Crystal & Space group & Method & Remark & E_form [eV/atom] & expt. \\
\hline
pyrite-type CoTe₂ & - & SevenNet-l3i5 (machine-learned potential) & doubtful: it includes the strain energy of another functional's geometry & -0.2 & CoTe2 (Pnnm): formation enthalpy = -19.5 kcal/mol (measured at 603-723 K, corrected to 298 K with estimated heat capacity change, emf cell) \\
monoclinic TcMn₂Ga₂Al₁₀ & Cm, monoclinic & DFT-PBE & - & -0.2 & - \\